NaAuClI (Pmm2) | PBE+D3(BJ) | theoretical band gap: 0.81 eV